{"compound": "Co₂Ni₃", "space_group": "R3̄m", "method": "r2SCAN", "energy of formation [eV/atom]": 0.01}
{"compound": "Er₂Ni₂Pb", "space_group": "Cmmm", "method": "r2SCAN", "volume [Å³/atom]": 20.1}
{"compound": "Mg₂AgAu₃", "space_group": "P4/mmm", "method": "r2SCAN", "unscreened plasma energy of free electrons [eV]": 7.90, "plasmonic quality −ε1/ε2 at 633 nm": 2.2, "sunlight absorbed by an opaque piece [%]": 16, "daylight through a 10 nm film [%]": 31, "width of hyperbolic range [eV]": 0.00, "mean interband ε2 from 800 to 2500 nm": 37}
{"compound": "DyFeB₄", "space_group": "Pbam", "method": "r2SCAN", "elastic constant (C44) [GPa]": 173, "elastic constant (C55) [GPa]": 178, "elastic constant (C66) [GPa]": 229}